Calculated properties

With DFT (r2SCAN), we obtain for the (110) pyrochlore thallium iridate surface a surface formation energy of 1.38 J/m².
Calculations on tetragonal NdZrSb (I4/mmm) with DFT (PBEsol) (remark: 4f moments left out) yield a magnetic moment of 0.00 Bohr magnetons per atom.
With r2SCAN+rVV10, we obtain for monoclinic InGa2Te3 (C2/m) a mass per unit volume of 5.44 g/cm3, an energy relative to competing phases of 17 meV per atom and an E_coh of 3.09 eV per atom.
Calculations on the (0001) surface of InSnTe (R-3m) with the study of adsorption in HSE06 (starting from r2SCAN+rVV10's structures) yield an Ead of O using HSE06 of 2.23 eV, an Ead of S using HSE06 of 1.25 eV and a HSE06 adsorption energy difference ΔE_O* − ΔE_S* of 0.98 eV.